At the rev-vdW-DF2 level, decomposition of adsorbed Ru(C2H5)(CO)2 to adsorbed Ru(C2H5)(CO) and adsorbed CO on the Ru(0001) surface shows a Ru-C separation at the saddle point for the dissociating bond of 2.48 Å, an absolute value of the transition-state imaginary frequency, frozen slab of 56 cm^-1, a net QTAIM charge on the adsorbate in the transition state of -0.55 e and a ZPE correction to the forward barrier of -0.03 eV.